{"formula": "In₂BiSbS₆", "sg": "Pmn2₁, No. 31", "case": "ε_biax = +0.75% in the (100) plane", "xc": "DFT (r2SCAN)", "min. optical phonon freq. at Γ (imag. as negative) [1/cm]": 22.36}
{"formula": "CaGeIn₄O₈", "sg": "R3m, No. 160", "xc": "DFT (r2SCAN)", "min. optical phonon freq. at Γ (imag. as negative) [1/cm]": 92.62, "mean high-frequency relative permittivity": 4.620, "n∞ (orientational average)": 2.149}
{"formula": "Zr₃S₂Se₄", "sg": "R3, No. 146", "case": "-1% strain applied along the [0001] axis", "xc": "GFN1-xTB (tight binding)", "remark": "doubtful: it relaxed to a cell whose proportions differ from the given one's by over 8%", "min. optical phonon freq. at Γ (imag. as negative) [1/cm]": 47.55}
{"formula": "BaTiP2S8", "sg": "P-3", "case": "+3% biaxial strain in the (0001) plane", "xc": "DFT (PBEsol)", "min. optical phonon freq. at Γ (imag. as negative) [1/cm]": 47.84}
{"formula": "MgSnO₃", "sg": "P2₁/m, No. 11", "case": "(001) biaxial strain, ε∥ = +3%, ε⊥ = 0", "xc": "MACE-MPA-0+D3(BJ) (machine-learned potential)", "min. optical phonon freq. at Γ (imag. as negative) [1/cm]": 91.77}
{"formula": "InAlO₃", "sg": "R3m, No. 160", "case": "under an applied pressure of 6 GPa", "xc": "DFT (PBEsol)", "min. optical phonon freq. at Γ (imag. as negative) [1/cm]": 184.7, "mean phonon thermal conductivity κph at a temperature of 300 K [W m-1 K-1]": 35.25, "basal-plane (⊥ c) lattice thermal conductivity at room temperature [W m-1 K-1]": 37.67, "κL,c(300 K) [W m-1 K-1]": 30.41, "directionally averaged lattice thermal conductivity at room temperature without isotope scattering [W m-1 K-1]": 35.32}
{"formula": "Cu₁₀SnGe", "sg": "C2/m, No. 12", "case": "under an applied pressure of 6 GPa", "xc": "DFT (r2SCAN)", "min. optical phonon freq. at Γ (imag. as negative) [1/cm]": 67.91}
{"formula": "WSi₅C₆", "sg": "P3m1, No. 156", "xc": "DFT (PBEsol)", "min. optical phonon freq. at Γ (imag. as negative) [1/cm]": 73.66}